{"compound": "CaMg5ZnCu", "space_group": "Imm2", "method": "hybrid DFT (HSE06)", "remark": "doubtful: the cell and its end members may not have kept one structure", "energy of mixing from CaMg5Cu2 and CaMg5Zn2 in the Immm structure [meV/atom]": 2.679}